layered perovskite Sr2TiO4, +1% uniaxial strain along [100] by DFT-r2SCAN → energy relative to the unstrained cell 0.863 meV/atom, uniaxial stress, positive in tension 2.187 GPa
Br4 Ca1 Cd1 [C2/m] by PBE+D3(BJ) → mean distance from the Br site to its 3 nearest neighbours 2.848 Å
ordered Ga2Sb0.5P2As0.5 [R3m] by GFN1-xTB (tight binding) → volume 23.7 Å³/atom
Ge1 Ir1 Ni1 Si1 [Pmn2_1] by PET-OMat-S (machine-learned potential) → shear modulus (Hill average) 70.35 GPa, Young's modulus (Hill average) 184.7 GPa
ordered Hf0.5Ti0.5Si [P2_1/m], -1.6% biaxial strain in the (001) plane by DFT-PBEsol → volume 15.4 Å³/atom
Pb5C3Ge2 [R3m] by PET-OMAD-S (machine-learned potential) → elastic constant C44 12.77 GPa
ordered Y3In0.5Al0.5N4 [C2/m] by PET-MAD-S 1.6+D3(BJ) (machine-learned potential) → bulk modulus 164 GPa
N2 Pb1 Ti1 [P4/nmm] by DFT-r2SCAN (remark: doubtful) → mean electron mass 0.34 m_e